Computed values

* YMg14Ga (space group Amm2): DFT (r2SCAN) E_form -0.04 eV atom⁻¹
* trigonal AgCl6CsIr (space group No. 149): r2SCAN+rVV10 E_form -1.05 eV atom⁻¹
* orthorhombic Au2P4Sr (space group No. 70): DFT (r2SCAN) E_form -0.51 eV atom⁻¹
* Y2FePt3Si4 (space group P-4m2): DFT (r2SCAN) E_form -1.03 eV atom⁻¹
* Ba4PdAg2 (space group C2/m): DFT (r2SCAN) E_form -0.32 eV atom⁻¹
* SrAgSbSe3 (space group P21/m): r2SCAN+rVV10 E_form -0.90 eV atom⁻¹
* Zr3NiCu2 (space group Cmmm): DFT (r2SCAN) E_form -0.18 eV atom⁻¹
* C18H17NO4 (space group P21): r2SCAN+rVV10 E_form -0.20 eV atom⁻¹
* tetragonal Ge2PtSnSr (space group No. 107): DFT (r2SCAN) E_form -0.62 eV atom⁻¹
* triclinic C13H10N4O4 (space group No. 2): r2SCAN+rVV10 E_form -0.06 eV atom⁻¹
* triclinic Au6CaZn3 (space group No. 1): DFT (r2SCAN) E_form -0.33 eV atom⁻¹
* hexagonal GeTi5 (space group No. 189): DFT (r2SCAN) E_form -0.23 eV atom⁻¹